Calculated properties

intermetallic CoAu$_3$ [R$\bar{3}$m, rhombohedral] by OFR2 => net moment 0.49 μB per atom
Mg2EuAs2 [P-3m1], (0001) biaxial strain, ε = -1.5% by PBEsol+D3(BJ)+U => net moment 1.40 μB per atom
intermetallic Ni$_2$CuZn [C2/m, monoclinic], on the lattice of Ir2CuZn by HSE06 => net moment 0.41 μB per atom
NbMoSeTe3 [P3m1] by sX-LDA => net moment 0.16 μB per atom
PdMn3B2 [Fmm2] by r2SCAN+rVV10 => net moment 1.58 μB per atom
TbTlSe$_2$ (terbium thallium selenide) [R$\bar{3}$m, rhombohedral] by HSE06 => net moment 1.50 μB per atom
Ni$_2$Ru$_2$GeSi [P4mm, tetragonal] by PBEsol+SOC => net moment 0.25 μB per atom
intermetallic PdNi$_2$Al [P4/mmm, tetragonal], -1.5% uniaxial strain along [001], other dimensions held by rSCAN => net moment 0.20 μB per atom
La$_2$EuO$_4$I [P4/mmm, tetragonal] by r2SCAN => net moment 0.75 μB per atom
CrHfSi$_2$C$_4$ [P3m1, trigonal] by r2SCAN+SOC => net moment 0.25 μB per atom
VZr$_2$Si$_2$Ge [Cmmm, orthorhombic] by N12 => net moment 0.09 μB per atom
intermetallic Fe$_5$Ga [C2/m, monoclinic], +1.6% uniaxial strain along [010] by LDA => net moment 1.89 μB per atom